DFT-r2SCAN run on YAuSi in P-6m2, No. 187 finished: formation energy from the elements = -0.92 eV per atom
DFT-PBEsol run on FeRhNi6 in P-6m2, No. 187, Fe_Ni× (site 2 of 2), relative to the pure elements, supercell of 24 atoms finished: defect formation enthalpy ΔHf = -0.04 eV